Computed values

| crystal | system | functional | remark | result |
|---|---|---|---|---|
| aqueous [VO2Cl(OH)]⁻ | tetrahedral, singlet | ωB97M-V/SMD//B3LYP-D4 with 12 explicit outer waters | - | total charge on the outer waters from IAO population analysis -0.18 e |
| the gas-phase ion-pair formation e⁻ + SnH2(NHMe2) → SnH(NHMe2)⁺ + H⁻ + e⁻ | - | PBE0-D3(BJ)//ωB97X-D3(BJ) | not checked against measurements | thermochemical threshold at 0 K 8.02 eV |
| ferroelectric orthorhombic HfO2 | Al_Hf–V_O pair, energetically preferred configuration in each charge state | DFT-r2SCAN | not checked against measurements | P_min (q = -1, EF at VBM), lowest principal value of the elastic dipole tensor Pij (P > 0 for expansion) -14.5 eV; elastic dipole tensor, middle principal component, q = -1, EF at VBM, positive if the defect expands the lattice -10.8 eV; largest elastic dipole eigenvalue at charge -1, Fermi energy at the valence-band maximum (positive if the lattice expands) 0.3 eV |
| hydroxylated α-Al2O3(0001), with 15.3 bridging OH per nm² | Si atom (in H2ISi; bonded to 2 H and I, and to O of the surface) of the adsorbed product of the step O-H* + SiH2I2 → O-SiH2I* + HI, coverage 0.73 per nm² | PBEsol ΔSCF on r2SCAN+rVV10 geometries | its lab check passed, but had no case like this; the product may have lower forms | Si 2p3/2 BE (vs. E_vac of the adsorbate-free surface, one-point calibration to experiment) 105.77 eV |
| reaction SiF* → F* + Si* on Si-terminated CoSi2(111) | - | r2SCAN+rVV10//rev-vdW-DF2 | not checked against measurements | surface reaction energy ΔE, each adsorbate in its own cell 0.58 eV |
| reaction MoO(Cp)* → MoO* + (Cp)* on Mo(321) | - | rev-vdW-DF2 | this method missed its lab check | intrinsic activation energy of the surface step, from the adsorbed reactant 0.45 eV |
| the reaction Ir(acac)(CO)2* → Ir(acac)(CO)* + CO* on Ir(111) precovered with 7.4 Si per nm² | 1.61 nm² cell, acac: acetylacetonate | RPBE//rev-vdW-DF2 | only an estimate, as no saddle converged | intrinsic activation energy of the surface step, from the adsorbed reactant 0.56 eV; ETS relative to the gas-phase reactant 0.16 eV; transition-state destabilization relative to the clean surface, both energies referenced to the gas (positive = less stable) 0.33 eV |
| Al3O3N (amorphous) | reaction Al-N + H2O → Al-OH + H-N of one molecule with one Al-N bond, attack at Al bearing 2 O and 2 N, at one 1.87 Å bond selected for a low-energy TS, leaving N attached to 4 Al with its other bonds at 82°, 110° and 156° to this one | PBE0-D3(BJ) on r2SCAN+rVV10 geometries | barely checked against measurements; a learned potential made the glass; probably about 0.2 eV too low, to judge by coupled cluster on molecules; the search is unsure in glasses with a metal | reaction barrier measured from the free molecule and the empty glass 0.36 eV |